First-principles data

We ran DFT (LDA) on a P_C center in LaB5C [P4mm, tetragonal] (1 out of 4) and found that its near-Fermi-level density of states (DOS, window half-width ≈ 0.4 eV) is 0.251 states/eV per atom.